DFT results

Task: estimate the DFT (PBE) result for Al3GaMg2O8 (C2/m, no. 12) (-1.6% biaxial strain parallel to (100)).
Answer: calculated electronic band gap 3.92 eV